Relaxed structures from a DFT study of a C vacancy near the interface of SiO2 on the polar faces of 4H-SiC (model 3)

They can include metastable forms and reference structures, such as a clean host or a free molecule. Learned potentials proposed many of the starting structures, and made any amorphous part.

A periodic cell (C90H8O62Si119, charge +3, net moment 1 μB), relaxed in r2SCAN:
279
Lattice="11.0972 0 0 -0.4268 11.089 0 -0.2774 0.1456 26.3739" pbc="T T T"
C 4.131 4.511 0.586
C 3.277 7.506 0.576
C 0.03 0.053 0.734
C 8.032 0.793 0.657
C 5.038 1.54 0.678
C 1.98 2.159 0.706
C 10.136 3.011 0.714
C 7.143 3.772 0.661
C 1.167 5.215 0.726
C 6.314 6.718 0.743
C 5.511 9.656 0.662
C 9.302 5.972 0.773
C 0.335 8.179 0.768
C 8.506 8.984 0.796
C 2.426 10.449 0.799
Si 3.737 2.775 1.219
Si 9.754 1.27 1.267
Si 6.747 2.041 1.293
Si 0.711 3.51 1.336
Si 8.848 4.253 1.307
Si 5.858 4.992 1.286
Si 2.874 5.751 1.253
Si 8.028 7.209 1.326
Si 5.017 7.954 1.286
Si 4.212 10.901 1.271
Si -0.107 6.458 1.352
Si 2.018 8.655 1.364
Si 10.214 9.441 1.393
Si 7.175 10.192 1.353
Si 1.584 0.541 1.627
C 3.724 2.769 3.147
C 9.732 1.282 3.191
C 6.731 2.03 3.187
C 0.754 3.5 3.216
C 8.861 4.242 3.204
C 5.864 4.988 3.181
C 2.889 5.74 3.166
C -0.091 6.466 3.236
C 8.021 7.222 3.216
C 5.014 7.95 3.186
C 2.042 8.684 3.243
C 7.169 10.17 3.229
C 4.172 10.899 3.185
C 10.178 9.431 3.27
C 1.614 0.551 3.405
Si 6.307 0.307 3.836
Si 8.44 2.517 3.828
Si 5.444 3.264 3.805
Si 2.466 4.011 3.815
Si 10.565 4.745 3.849
Si 7.58 5.482 3.824
Si 4.591 6.224 3.816
Si 6.728 8.439 3.835
Si 3.751 9.179 3.846
Si 3.35 1.058 3.87
Si 0.306 1.8 3.904
Si 1.615 6.952 3.855
Si 9.726 7.7 3.867
Si 0.763 9.891 3.939
Si 8.878 10.658 3.864
C 6.305 0.302 5.734
C 8.441 2.519 5.731
C 5.446 3.263 5.711
C 2.467 4.008 5.724
C 10.579 4.746 5.747
C 7.585 5.482 5.726
C 4.594 6.225 5.719
C 6.73 8.435 5.734
C 3.745 9.183 5.746
C 3.332 1.053 5.762
C 0.324 1.796 5.784
C 1.617 6.962 5.752
C 9.726 7.702 5.762
C 0.764 9.91 5.811
C 8.874 10.655 5.759
Si 6.728 2.029 6.342
Si 8.869 4.249 6.349
Si 5.874 4.99 6.333
Si 1.616 0.562 6.397
Si 9.715 1.292 6.38
Si 3.747 2.78 6.355
Si 0.763 3.522 6.375
Si 2.895 5.73 6.352
Si -0.089 6.473 6.375
Si 8.014 7.207 6.358
Si 5.023 7.946 6.353
Si 2.047 8.681 6.394
Si 10.146 9.422 6.404
Si 7.161 10.156 6.361
Si 4.177 10.904 6.372
C 6.725 2.027 8.233
C 3.737 2.778 8.249
C 8.88 4.254 8.241
C 5.873 4.992 8.231
C 8.023 7.209 8.25
C 1.61 0.563 8.299
C 9.721 1.288 8.263
C 0.768 3.52 8.278
C 2.891 5.734 8.259
C -0.082 6.481 8.279
C 5.022 7.945 8.251
C 2.038 8.688 8.291
C 10.15 9.426 8.301
C 7.163 10.149 8.256
C 4.167 10.902 8.264
Si 7.165 3.757 8.832
Si 10.992 0.065 8.927
Si 8.011 0.79 8.861
Si 5.01 1.545 8.869
Si 2.046 2.288 8.915
Si 10.152 3.01 8.876
Si 4.167 4.492 8.852
Si 1.185 5.244 8.888
Si 9.305 5.985 8.877
Si 6.318 6.72 8.857
Si 3.318 7.46 8.877
Si 0.333 8.205 8.936
Si 8.447 8.924 8.914
Si 5.452 9.672 8.875
Si 2.463 10.414 8.911
C 8.001 0.78 10.741
C 7.169 3.761 10.705
C 6.324 6.723 10.746
C -0.114 0.071 10.847
C 4.992 1.55 10.768
C 2.048 2.294 10.841
C 10.16 3.003 10.77
C 4.163 4.492 10.778
C 1.188 5.248 10.836
C 9.329 5.988 10.774
C 3.312 7.469 10.81
C 8.456 8.913 10.836
C 5.444 9.667 10.769
C 2.455 10.417 10.818
C 0.34 8.215 10.869
Si 6.723 2.03 11.294
Si 8.886 4.254 11.316
Si 5.895 4.995 11.299
Si 2.906 5.74 11.284
Si 1.601 0.562 11.444
Si 9.664 1.297 11.427
Si 0.75 3.512 11.424
Si 8.033 7.169 11.433
Si 5.041 7.941 11.371
Si 7.156 10.148 11.389
Si 4.171 10.904 11.395
Si 3.754 2.784 11.467
Si -0.083 6.492 11.463
Si 2.044 8.712 11.48
Si 10.146 9.444 11.513
C 6.707 2.01 13.11
C 8.901 4.263 13.143
C 5.83 4.987 13.125
C 5.016 7.904 13.249
C 1.597 0.593 13.341
C 0.704 3.522 13.33
C 7.13 10.113 13.268
C 4.188 10.899 13.287
C 9.594 1.301 13.355
C -0.045 6.474 13.397
C 8.031 7.113 13.369
C 2.089 8.733 13.426
C 3.796 2.796 13.488
C 10.15 9.461 13.483
Si 6.325 0.342 13.796
Si 4.665 6.184 13.838
Si 0.202 1.761 13.876
Si 8.276 2.662 13.875
Si 5.661 3.308 13.932
Si 10.491 4.759 13.93
Si 7.537 5.28 13.903
Si 6.746 8.36 13.855
Si 3.349 0.998 13.958
Si 9.709 7.698 14.039
Si 3.858 9.184 13.98
Si 8.764 10.657 14.013
Si 1.582 7.09 14.084
Si 0.784 9.999 14.086
Si 2.315 3.643 14.19
C 7.162 3.75 15.128
O 6.447 0.554 15.408
O 4.655 5.903 15.433
O 0.02 1.826 15.482
O 10.186 4.802 15.543
H 9.716 7.648 15.519
O 6.671 8.205 15.469
O 3.374 0.849 15.578
O 4.217 9.147 15.598
O 8.447 10.649 15.638
O 1.829 7.128 15.683
O 1.015 10.195 15.722
O 2.009 3.496 15.785
H 7.173 3.744 16.213
Si 5.532 8.725 16.507
Si 7.108 11.086 16.479
Si 2.381 0.115 16.638
Si 0.895 2.541 16.631
Si 10.462 4.859 17.144
Si 4.666 5.997 17.068
Si 1.859 6.704 17.279
O 6.293 9.921 17.282
O 1.598 1.331 17.4
O 7.934 1.178 17.472
O 0.586 5.809 17.476
O 3.153 5.8 17.538
O 5.169 7.485 17.471
O -0.101 3.382 17.565
O 5.513 4.812 17.723
O 2.757 10.499 17.82
O 9.292 5.519 18.033
O 1.817 7.833 18.414
Si 7.622 1.663 18.968
O 7.054 3.174 18.966
Si 5.736 4.086 19.166
O 10.512 7.651 19.413
Si 2.603 10.524 19.445
Si 9.616 6.284 19.467
O 4.48 3.16 19.594
O 6.553 0.675 19.692
Si 0.907 8.222 19.726
O 9.018 1.624 19.783
O 1.168 9.829 19.823
O 3.849 9.606 19.93
O 8.178 6.703 20.036
O 3.084 0.938 20.052
O 5.981 5.229 20.273
O 10.424 5.169 20.339
O 5.874 7.867 20.524
Si 3.868 2.183 20.75
Si 6.763 6.546 20.788
Si 4.787 8.936 21.065
O 1.361 7.622 21.168
Si 6.298 0.601 21.307
Si 9.07 1.701 21.391
O 5.049 1.556 21.664
O 2.942 3.06 21.735
O 9.423 3.197 21.842
Si 10.368 4.501 21.813
O 5.593 10.164 21.771
O 10.15 0.669 22.001
O 7.627 1.23 21.989
O 2.811 5.708 22.093
O 3.813 8.145 22.074
Si 2.471 7.28 22.297
O 0.708 4.147 22.434
O 7.085 6.336 22.367
Si 2.31 4.258 22.607
O 9.659 5.587 22.756
O 8.724 9.643 23.241
Si 8.262 5.992 23.411
Si 9.497 11.053 23.423
O 2.008 7.598 23.862
O -0.126 10.993 24.109
O 2.718 4.189 24.198
O 8.652 7.279 24.292
Si 8.048 8.74 24.401
O 9.054 0.832 24.472
O 7.812 4.905 24.497
O 6.44 8.621 24.517
O 5.3 4.152 24.595
O 7.152 2.434 24.654
O 3.943 9.139 24.69
O 5.967 11.113 24.655
O 4.091 6.422 24.754
Si 3.173 7.742 25.027
Si 3.93 4.835 25.079
Si 7.604 0.997 25.169
Si 6.778 3.887 25.173
Si 5.383 9.687 25.171
Si 0.781 0.387 25.549
O 1.404 1.956 25.713
O 8.543 9.434 25.776
O 1.78 10.634 25.796
H 4.772 1.667 25.953
H 9.887 3.186 25.989
H 0.833 5.352 26
H 6.056 6.865 26.021
H 0.049 8.33 26.043
H 9.053 6.135 26.057

A periodic cell (C90H8O62Si119, charge +4), relaxed in r2SCAN:
279
Lattice="11.0972 0 0 -0.4268 11.089 0 -0.2774 0.1456 26.3739" pbc="T T T"
C 4.13 4.516 0.58
C 3.277 7.513 0.57
C 0.03 0.053 0.726
C 8.03 0.795 0.652
C 5.037 1.544 0.671
C 1.983 2.149 0.691
C 10.138 3.012 0.707
C 7.142 3.774 0.656
C 1.169 5.217 0.718
C 6.312 6.721 0.736
C 5.511 9.659 0.657
C 9.302 5.974 0.765
C 0.334 8.18 0.76
C 8.507 8.982 0.78
C 2.429 10.454 0.784
Si 3.736 2.786 1.217
Si 9.746 1.273 1.266
Si 6.745 2.047 1.29
Si 0.702 3.522 1.339
Si 8.841 4.258 1.304
Si 5.854 4.997 1.283
Si 2.873 5.759 1.252
Si -0.113 6.463 1.35
Si 8.021 7.212 1.323
Si 5.013 7.96 1.284
Si 7.169 10.198 1.35
Si 4.211 10.908 1.271
Si 2.013 8.658 1.365
Si 10.209 9.444 1.392
Si 1.572 0.544 1.627
C 3.724 2.77 3.142
C 9.734 1.282 3.187
C 6.732 2.03 3.183
C 0.758 3.499 3.211
C 8.864 4.243 3.199
C 5.865 4.989 3.177
C 2.891 5.744 3.162
C -0.089 6.466 3.231
C 8.023 7.222 3.211
C 5.015 7.952 3.182
C 2.043 8.687 3.239
C 7.172 10.168 3.223
C 4.174 10.901 3.183
C 10.179 9.432 3.265
C 1.616 0.551 3.401
Si 6.306 0.309 3.837
Si 8.437 2.519 3.831
Si 5.444 3.268 3.808
Si 2.468 4.016 3.82
Si 7.578 5.484 3.828
Si 4.591 6.228 3.82
Si 6.726 8.441 3.838
Si 3.752 9.182 3.848
Si 3.352 1.061 3.874
Si 0.303 1.804 3.908
Si 10.562 4.75 3.854
Si 1.614 6.954 3.859
Si 9.723 7.703 3.87
Si 0.762 9.892 3.944
Si 8.876 10.66 3.867
C 6.308 0.301 5.731
C 8.443 2.519 5.728
C 5.448 3.263 5.708
C 2.469 4.01 5.723
C 10.582 4.747 5.745
C 7.587 5.482 5.724
C 4.596 6.225 5.718
C 6.732 8.435 5.732
C 3.747 9.183 5.744
C 3.334 1.055 5.76
C 0.326 1.798 5.782
C 1.619 6.963 5.75
C 9.728 7.702 5.76
C 0.765 9.911 5.811
C 8.876 10.655 5.758
Si 6.73 2.027 6.346
Si 5.876 4.99 6.34
Si 1.62 0.562 6.405
Si 9.719 1.291 6.386
Si 3.75 2.78 6.363
Si 0.768 3.523 6.384
Si 8.872 4.248 6.355
Si 2.899 5.73 6.361
Si -0.084 6.473 6.384
Si 8.017 7.207 6.364
Si 5.026 7.945 6.359
Si 2.05 8.681 6.401
Si 10.15 9.422 6.412
Si 7.164 10.155 6.367
Si 4.179 10.903 6.377
C 6.726 2.026 8.231
C 8.883 4.254 8.24
C 5.874 4.993 8.232
C 8.025 7.209 8.249
C 1.611 0.564 8.3
C 9.724 1.289 8.263
C 3.739 2.78 8.25
C 0.771 3.522 8.28
C 2.893 5.735 8.26
C -0.079 6.481 8.281
C 5.023 7.945 8.251
C 2.041 8.688 8.292
C 10.152 9.427 8.302
C 7.165 10.149 8.255
C 4.168 10.903 8.263
Si 7.167 3.757 8.836
Si 10.995 0.064 8.934
Si 8.014 0.789 8.866
Si 5.012 1.545 8.875
Si 2.049 2.289 8.923
Si 10.156 3.01 8.883
Si 4.167 4.494 8.865
Si 1.192 5.246 8.903
Si 9.309 5.985 8.883
Si 6.32 6.72 8.862
Si 3.32 7.458 8.889
Si 0.336 8.204 8.943
Si 8.45 8.923 8.92
Si 5.454 9.671 8.88
Si 2.465 10.414 8.917
C 8.004 0.779 10.741
C 7.172 3.76 10.704
C 6.326 6.723 10.746
C -0.112 0.071 10.849
C 4.995 1.55 10.769
C 2.05 2.295 10.843
C 10.163 3.002 10.771
C 4.164 4.494 10.783
C 1.196 5.249 10.843
C 9.331 5.988 10.774
C 3.313 7.469 10.811
C 8.458 8.912 10.836
C 5.447 9.668 10.768
C 2.457 10.418 10.818
C 0.341 8.215 10.87
Si 6.725 2.03 11.299
Si 8.888 4.253 11.32
Si 5.897 4.993 11.301
Si 2.913 5.745 11.342
Si 1.603 0.563 11.45
Si 9.666 1.297 11.433
Si 0.753 3.514 11.43
Si 8.034 7.168 11.437
Si 5.042 7.942 11.373
Si 7.158 10.147 11.393
Si 4.173 10.904 11.398
Si 3.757 2.786 11.473
Si -0.081 6.49 11.467
Si 2.047 8.713 11.481
Si 10.148 9.444 11.518
C 6.708 2.008 13.113
C 8.903 4.261 13.143
C 5.838 4.985 13.125
C 5.018 7.903 13.247
C 1.598 0.594 13.344
C 0.704 3.52 13.335
C 7.131 10.111 13.268
C 4.19 10.897 13.287
C 9.594 1.299 13.357
C -0.048 6.473 13.399
C 8.032 7.111 13.369
C 2.089 8.737 13.424
C 3.8 2.794 13.49
C 10.151 9.461 13.483
Si 6.327 0.34 13.8
Si 4.667 6.181 13.826
Si 0.199 1.758 13.883
Si 8.277 2.661 13.88
Si 5.664 3.307 13.937
Si 10.491 4.756 13.936
Si 7.541 5.279 13.906
Si 6.745 8.358 13.858
Si 3.353 0.992 13.962
Si 9.705 7.699 14.043
Si 3.86 9.181 13.982
Si 8.763 10.655 14.017
Si 1.566 7.106 14.083
Si 0.784 10.001 14.089
Si 2.312 3.614 14.198
C 7.165 3.75 15.13
O 6.448 0.549 15.41
O 4.625 5.891 15.418
O 0.017 1.826 15.488
O 10.175 4.793 15.545
H 9.713 7.648 15.523
O 6.668 8.196 15.469
O 3.374 0.846 15.58
O 4.216 9.145 15.597
O 8.445 10.642 15.639
O 1.839 7.121 15.674
O 1.016 10.192 15.723
O 2.011 3.486 15.79
H 7.176 3.743 16.216
Si 5.529 8.716 16.509
Si 7.106 11.077 16.483
Si 2.383 0.111 16.642
Si 0.893 2.536 16.641
Si 10.454 4.858 17.147
Si 4.652 5.984 17.057
Si 1.855 6.702 17.275
O 6.291 9.911 17.283
O 1.596 1.324 17.404
O 7.934 1.172 17.472
O 0.568 5.827 17.459
O 3.141 5.788 17.535
O 5.158 7.471 17.461
O -0.096 3.386 17.572
O 5.502 4.8 17.708
O 2.761 10.496 17.822
O 9.284 5.512 18.038
O 1.818 7.834 18.407
Si 7.618 1.661 18.965
O 7.047 3.171 18.96
Si 5.729 4.083 19.156
O 10.511 7.65 19.408
Si 2.603 10.522 19.446
Si 9.615 6.284 19.466
O 4.474 3.16 19.594
O 6.555 0.671 19.694
Si 0.905 8.222 19.718
O 9.015 1.63 19.78
O 1.167 9.828 19.822
O 3.847 9.602 19.933
O 8.182 6.702 20.046
O 3.086 0.934 20.057
O 5.976 5.232 20.258
O 10.428 5.171 20.338
O 5.875 7.868 20.528
Si 3.869 2.181 20.749
Si 6.759 6.544 20.782
Si 4.787 8.936 21.067
O 1.36 7.619 21.16
Si 6.298 0.6 21.308
Si 9.067 1.707 21.386
O 5.053 1.559 21.667
O 2.942 3.055 21.741
O 9.415 3.202 21.845
Si 10.368 4.501 21.809
O 5.588 10.164 21.778
O 10.154 0.68 21.998
O 7.631 1.222 21.995
O 2.811 5.706 22.096
O 3.814 8.144 22.081
Si 2.47 7.278 22.286
O 0.704 4.143 22.438
O 7.077 6.327 22.365
Si 2.306 4.255 22.6
O 9.662 5.589 22.757
O 8.719 9.646 23.235
Si 8.262 5.991 23.399
Si 9.495 11.055 23.41
O 2.005 7.596 23.858
O -0.127 10.984 24.102
O 2.713 4.192 24.199
O 8.647 7.278 24.289
Si 8.043 8.738 24.388
O 9.063 0.825 24.48
O 7.817 4.912 24.502
O 6.437 8.624 24.518
O 5.299 4.151 24.594
O 7.159 2.438 24.651
O 3.936 9.149 24.691
O 5.964 11.119 24.654
O 4.097 6.428 24.758
Si 3.171 7.744 25.011
Si 3.929 4.838 25.065
Si 7.606 0.999 25.157
Si 6.78 3.892 25.161
Si 5.379 9.693 25.159
Si 0.777 0.38 25.536
O 1.413 1.95 25.714
O 8.543 9.427 25.771
O 1.788 10.647 25.791
H 4.771 1.671 25.946
H 9.89 3.187 25.982
H 0.836 5.351 25.993
H 9.05 6.141 26.048
H 6.054 6.868 26.015
H 0.048 8.332 26.035

A periodic cell (C90H8O62Si119, charge +1, net moment 1 μB), relaxed in r2SCAN:
279
Lattice="11.0972 0 0 -0.4268 11.089 0 -0.2774 0.1456 26.3739" pbc="T T T"
C 4.12 4.508 0.591
C 3.263 7.5 0.583
C 0.029 0.069 0.746
C 8.027 0.802 0.669
C 5.025 1.543 0.698
C 10.125 3.028 0.73
C 7.139 3.782 0.671
C 1.149 5.235 0.742
C 5.499 9.661 0.675
C 1.953 2.199 0.751
C 9.292 5.986 0.784
C 6.306 6.725 0.757
C 0.327 8.189 0.79
C 8.502 8.989 0.811
C 2.407 10.427 0.84
Si 3.711 2.768 1.228
Si 9.765 1.279 1.271
Si 6.735 2.045 1.303
Si 0.721 3.513 1.335
Si 8.847 4.26 1.318
Si 5.847 4.995 1.294
Si 2.863 5.753 1.254
Si 8.023 7.217 1.343
Si 5.004 7.956 1.293
Si 4.182 10.902 1.278
Si -0.11 6.472 1.361
Si 2.023 8.674 1.37
Si 10.22 9.461 1.398
Si 7.168 10.197 1.359
Si 1.617 0.56 1.617
C 9.725 1.293 3.203
C 6.724 2.039 3.199
C 3.719 2.778 3.166
C 0.743 3.515 3.233
C 8.852 4.254 3.219
C 5.856 4.995 3.193
C 2.882 5.745 3.176
C 8.012 7.229 3.232
C 5.005 7.956 3.197
C 7.162 10.178 3.237
C 4.165 10.906 3.2
C -0.101 6.474 3.252
C 2.035 8.682 3.262
C 10.17 9.441 3.282
C 1.61 0.561 3.411
Si 6.298 0.315 3.844
Si 8.435 2.526 3.836
Si 5.433 3.272 3.818
Si 2.455 4.017 3.826
Si 7.572 5.489 3.837
Si 4.581 6.23 3.827
Si 6.721 8.448 3.843
Si 3.34 1.066 3.884
Si 0.307 1.81 3.906
Si 10.562 4.752 3.861
Si 1.608 6.959 3.866
Si 9.723 7.711 3.877
Si 3.74 9.186 3.857
Si 0.762 9.903 3.94
Si 8.875 10.669 3.87
C 6.3 0.313 5.746
C 8.434 2.529 5.744
C 5.439 3.273 5.728
C 2.46 4.017 5.742
C 7.575 5.489 5.744
C 4.586 6.233 5.734
C 6.723 8.445 5.743
C 3.327 1.065 5.78
C 0.318 1.807 5.794
C 10.569 4.755 5.765
C 1.611 6.967 5.769
C 9.719 7.71 5.776
C 3.74 9.192 5.76
C 0.758 9.921 5.819
C 8.867 10.666 5.769
Si 1.609 0.573 6.407
Si 9.711 1.303 6.389
Si 6.721 2.041 6.357
Si 3.739 2.793 6.377
Si 0.756 3.531 6.393
Si 8.861 4.257 6.366
Si 5.863 4.999 6.355
Si 2.888 5.737 6.376
Si -0.095 6.479 6.391
Si 8.006 7.215 6.369
Si 5.018 7.955 6.365
Si 2.039 8.691 6.402
Si 10.142 9.432 6.41
Si 7.155 10.167 6.37
Si 4.171 10.914 6.385
C 1.603 0.577 8.31
C 9.716 1.301 8.275
C 6.717 2.04 8.251
C 3.731 2.794 8.276
C 0.764 3.532 8.297
C 8.87 4.261 8.26
C 5.86 5.001 8.257
C 2.887 5.745 8.284
C -0.086 6.487 8.294
C 8.013 7.217 8.262
C 5.019 7.954 8.261
C 2.034 8.7 8.296
C 10.145 9.436 8.307
C 7.157 10.16 8.266
C 4.163 10.915 8.277
Si 10.988 0.074 8.935
Si 8.005 0.803 8.87
Si 5.001 1.559 8.891
Si 2.039 2.301 8.941
Si 10.151 3.022 8.898
Si 7.152 3.772 8.86
Si 4.155 4.508 8.906
Si 1.185 5.253 8.925
Si 9.299 5.992 8.887
Si 6.309 6.727 8.878
Si 3.315 7.475 8.896
Si 0.329 8.213 8.94
Si 8.442 8.932 8.92
Si 5.445 9.679 8.889
Si 2.457 10.427 8.918
C 7.995 0.793 10.745
C 7.152 3.778 10.739
C 4.984 1.565 10.788
C 10.162 3.015 10.793
C 4.139 4.518 10.841
C 9.32 5.993 10.777
C 6.317 6.727 10.771
C 3.312 7.487 10.801
C 8.451 8.918 10.838
C 5.44 9.672 10.784
C 2.451 10.434 10.82
C 10.978 0.077 10.851
C 2.043 2.302 10.866
C 1.197 5.258 10.865
C 0.336 8.221 10.866
Si 6.714 2.039 11.31
Si 8.881 4.261 11.333
Si 9.661 1.305 11.434
Si 5.87 5.012 11.361
Si 2.897 5.79 11.386
Si 8.03 7.172 11.441
Si 5.032 7.94 11.399
Si 7.154 10.159 11.388
Si 4.166 10.915 11.407
Si 1.595 0.57 11.461
Si 3.741 2.793 11.528
Si 0.76 3.52 11.483
Si -0.09 6.492 11.46
Si 2.047 8.729 11.469
Si 10.144 9.447 11.511
C 6.704 2.01 13.125
C 8.903 4.267 13.159
C 5.805 5.004 13.205
O 2.941 6.051 13.215
C 5.035 7.899 13.286
C 7.137 10.124 13.259
C 4.186 10.895 13.297
C 1.587 0.581 13.352
C 9.59 1.296 13.35
C 0.723 3.498 13.394
C -0.035 6.468 13.379
C 8.039 7.113 13.37
C 2.085 8.742 13.405
C 3.782 2.764 13.535
C 10.15 9.453 13.472
Si 6.323 0.339 13.799
Si 6.759 8.375 13.835
Si 0.2 1.757 13.891
Si 8.281 2.656 13.873
Si 10.522 4.745 13.93
Si 7.538 5.276 13.926
Si 3.338 0.996 13.967
Si 5.639 3.29 13.958
Si 4.67 6.196 14.026
Si 1.629 7.056 13.977
Si 9.728 7.684 14.025
Si 3.858 9.183 13.966
Si 8.772 10.653 14.002
Si 0.791 9.977 14.062
Si 2.343 3.698 14.375
C 7.177 3.726 15.146
O 6.456 0.531 15.418
O -0.063 1.706 15.496
O 10.216 4.786 15.549
H 9.732 7.638 15.507
O 6.712 8.25 15.453
O 3.333 0.807 15.59
O 1.796 7.085 15.591
O 4.214 9.151 15.592
O 8.453 10.611 15.631
O 1.015 10.104 15.71
O 1.959 3.258 15.923
H 7.22 3.694 16.228
Si 5.539 8.722 16.47
Si 7.122 11.05 16.474
Si 1.932 11.118 16.625
Si 0.802 2.369 16.68
Si 4.726 5.951 16.698
Si 10.506 4.783 17.14
O 3.224 5.715 17.209
Si 1.903 6.613 17.159
O 5.19 7.396 17.32
O 6.289 9.898 17.293
O 1.467 1.128 17.449
O 7.988 1.129 17.468
O 5.518 4.758 17.464
O 0.692 5.658 17.48
O -0.193 3.268 17.581
O 2.826 10.452 17.773
O 9.358 5.509 18.015
O 1.919 7.708 18.343
O 7.053 3.187 18.827
Si 7.645 1.687 18.928
Si 5.733 4.117 18.957
Si 9.68 6.277 19.435
O -0.492 7.62 19.351
Si 2.674 10.506 19.389
O 4.497 3.196 19.481
Si 1.017 8.154 19.649
O 6.576 0.71 19.668
O 1.259 9.764 19.747
O 9.018 1.693 19.781
O 3.923 9.604 19.896
O 3.138 0.935 19.975
O 6.001 5.31 20.013
O 8.252 6.733 20.006
O 10.464 5.165 20.331
O 5.959 7.9 20.533
Si 3.892 2.219 20.649
Si 6.806 6.534 20.696
O 1.454 7.579 21.105
Si 4.848 8.956 21.055
Si 6.31 0.65 21.28
Si 9.078 1.729 21.393
O 5.059 1.615 21.597
O 2.95 3.089 21.629
Si 10.411 4.519 21.814
O 5.615 10.213 21.753
O 9.476 3.209 21.859
O 10.123 0.662 21.996
O 7.619 1.296 21.975
O 2.9 5.71 22.082
O 3.871 8.16 22.055
O 7.091 6.179 22.261
Si 2.537 7.278 22.278
O 0.759 4.189 22.42
Si 2.366 4.263 22.575
O 9.686 5.606 22.742
O 8.723 9.65 23.251
Si 8.253 5.951 23.363
Si 9.49 11.067 23.441
O 2.029 7.607 23.821
O -0.138 11.034 24.115
O 2.773 4.158 24.157
O 8.574 7.268 24.218
Si 8.025 8.742 24.398
O 9.019 0.842 24.463
O 7.848 4.865 24.468
O 6.418 8.638 24.507
O 5.326 4.206 24.597
O 7.11 2.429 24.667
O 3.933 9.141 24.691
O 5.946 11.119 24.668
O 4.065 6.426 24.756
Si 3.154 7.751 25.04
Si 3.935 4.838 25.089
Si 7.583 1.001 25.189
Si 6.789 3.894 25.187
Si 5.363 9.694 25.19
Si 0.814 0.41 25.56
O 1.354 1.985 25.704
O 8.54 9.399 25.778
O 1.737 10.566 25.79
H 4.756 1.671 25.972
H 9.883 3.2 26.006
H 0.815 5.371 26.016
H 6.051 6.871 26.035
H 9.043 6.145 26.067
H 0.05 8.347 26.066
